Calculated properties

## anatase titania, H–Al complex (H_i–Al_Ti), C1-symmetric defect with net charge 0
PBEsol at r2SCAN's lattice results
H–O bond length at the defect: 0.990 Å
d(H···O) from the defect H to the closest acceptor it faces: 2.075 Å
mean Al–O distance (defect Al to 5 O neighbours): 1.902 Å

## gaseous AlMe3(NH3), name: amminetrimethylaluminium
B2GP-PLYP-D3(BJ)//ωB97X-D3(BJ) results
remark: not checked against measurements
vertical ionization potential: 8.94 eV
IE_ad: 7.94 eV

## pristine α-Al2O3(0001), ordered monolayer of the thiol C10H5F17S (R-SH → RS* + H*, R = 1H,1H,2H,2H-perfluorodecyl, H* on a surface anion), packing density 2.56 molecules/nm², 1 per supercell
r2SCAN+rVV10 on rev-vdW-DF2 geometries results
remark: not checked against measurements
per-molecule reaction energy ΔEr (from the uncoated surface and gaseous reactant, ΔEr < 0 favorable): -2.78 eV

## the reaction CH2NH* → CHNH* + H* on Co/Si-terminated CoSi2(110)
rev-vdW-DF2 results
length of the breaking C-H bond in the transition state: 1.55 Å
abs(ν_imag) at the TS, rigid slab: 682 cm^-1
total net Bader charge of the adsorbed species in the TS geometry: -1.23 e
ZPVE correction to the forward barrier height: -0.16 eV

## (001)-oriented SrRuO3/P4mm-PbTiO3/SrRuO3 heterostructure with RuO2-terminated electrodes under short-circuit boundary conditions, 17 cation planes with PbO outermost, ε_biaxial = -3%, SrRuO3 (Pm-3m perovskite) strained to the film's in-plane cell, sharp-interface monodomain model, planes indexed across the film from the tail to the head of P
r2SCAN+rVV10 results
remark: not checked against measurements
plane-resolved DOS at E = EF in cation plane no. 1: 0.11 per eV per cation
plane-resolved DOS at E = EF in cation plane no. 2: 0.012 per eV per cation
plane-resolved DOS at E = EF in cation plane no. 3: 0.0014 per eV per cation
plane-resolved DOS at E = EF in cation plane no. 4: 0.00018 per eV per cation
plane-resolved DOS at E = EF in cation plane no. 5: 1.1e-05 per eV per cation
plane-resolved DOS at E = EF in cation plane no. 6: 2.3e-06 per eV per cation

## isolated neutral B–La atom pair, lowest potential curve found, separated-atom asymptote set to zero
scalar-relativistic MP2 results
remark: not checked against measurements
two-body interaction energy at 1.8 Å separation: -1.508 eV
two-body interaction energy at 2 Å separation: -2.428 eV

## random substitutional bcc W0.917Ru0.083 alloy at the midpoint of the (110) GSFE curve for slip vector 1/2[1-11], no segregation
RPBE on r2SCAN geometries results
remark: not checked against measurements
generalised stacking-fault energy (GSFE): 1387 mJ/m²

## surface dissociation step SiH2I2* + * → SiHI2* + H* on Co/Si-terminated CoSi(100)
harmonic transition-state theory on optB88-vdW//rev-vdW-DF2 results
remark: the same calculation in rev-vdW-DF2 missed its lab check on barriers; it probably has a faster way to split; an earlier saddle may be higher
log10 of the reverse rate coefficient in s⁻¹ per surface site at 300 °C, for unit coverages of the reacting species: 7.1
log10 of the fraction of gas-phase collisions with the surface that lead to reaction at 300 °C: 0.0

## the gas-phase reaction Mo(CO)5 + Si(NH2)(OSiH3)3 → MoH(NHSi(OSiH3)3)(CO)5, second reactant: a molecular model of an amino group on oxide; surface modeled: silicon oxynitride
ωB97X-D3(BJ) results
remark: the product's new H bridges the metal and a ligand's carbon
internuclear distance R(H-N) of the ruptured bond in the reaction product: 2.63 Å
Mayer bond order of the broken H-N bond in the product: 0.04
distance between the newly bonded Mo and H atoms in the product: 1.79 Å
Mayer bond order of the product's new molybdenum–hydrogen bond: 0.52
distance between the newly bonded Mo and N atoms in the product: 2.12 Å
Mayer bond order of the product's new molybdenum–nitrogen bond: 0.66

## a-InGaZnO4 (low density, 5.24 g/cc), Ga atom (bonded to 4 O; 2.54 Å from the defect) at interstitial H (charge -1; as a hydroxyl; nearest metals Ga at 2.5 Å, In at 2.8 Å, Zn at 3.1 Å, Ga at 3.2 Å and Zn at 5.4 Å)
DFT-r2SCAN results
remark: such values missed their lab check; a learned potential made the glass; it may ionize in a larger cell; metals trap two of the electrons, and in HSE06 such forms are almost never as stable as charge +1; includes a lasting rearrangement of the glass
quadrupole interaction constant C_Q of the ⁷¹Ga nucleus: 17.2 MHz
EFG tensor asymmetry: 0.56

## MoO2Cl2 on hydroxylated rutile SnO2 (110) with 4.7 on-top OH and 4.7 bridging OH groups per nm², non-dissociative adsorption, θ = 0.78 nm⁻²
r2SCAN+rVV10 results
shortest bond length between an Mo atom of the adsorbate and an O atom of the surface: 2.22 Å
min. d(H···O), H-bond with surface O-H as the donor: 1.68 Å
maximum change in Mo–Cl bond length upon adsorption: 0.148 Å
maximum change in Mo–O bond length upon adsorption: 0.062 Å

## one K atom on free-standing monolayer 1H-WSe2 with two Se vacancies, one in each face and as close as they can be, where it lands, in a periodic sheet of 79 atoms
r2SCAN+rVV10 results
highest occupied molecular orbital (HOMO) energy with respect to the vacuum on the atom's side of the sheet: -3.96 eV
lowest unoccupied molecular orbital (LUMO) energy with respect to the vacuum on the atom's side of the sheet: -3.52 eV

## elemental silver (Fm-3m), close-packed step with a triangular microfacet (type B) between (111) terraces, vicinal model: unreconstructed (775), single-height steps, terrace width = 15.7 Å
LDA on rescaled PBEsol geometries results
remark: such dipoles came out smaller than the few measured ones
electric dipole moment of one repeat length of step (positive for work function change ΔΦ < 0): 0.118 D

## aluminum antimonide (F-43m), 90° Shockley partial dislocation, Burgers vector 1/6⟨112⟩, line along ⟨110⟩, glide plane (111), core structure: glide set, with the single-period reconstruction, dipole array with cores 21 Å apart
DFT-r2SCAN results
remark: not checked against measurements
min. ΔV_Voronoi/V_bulk, Sb core: -5.4 %
max. ΔV/V_bulk of the atomic Voronoi cells at the Sb core: 5.4 %

## monoclinic (P21/c) HfO2, clamped to the polar phase's (101) plane at +3% biaxial strain, in its own lowest orientation
DFT-r2SCAN results
remark: not checked against measurements
shortest pseudocubic lattice parameter: 4.997 Å
intermediate pseudocubic lattice constant: 5.143 Å
largest of the three pseudocubic cell lengths: 5.181 Å

## gaseous WO2Cl⁺, singlet, cation of: chlorodioxotungsten
ωB97X-D3(BJ) results
net Hirshfeld charge on the W atom: 1.25 e
partial charge per O atom (Hirshfeld): -0.17 e
net Hirshfeld charge on the Cl atom: 0.10 e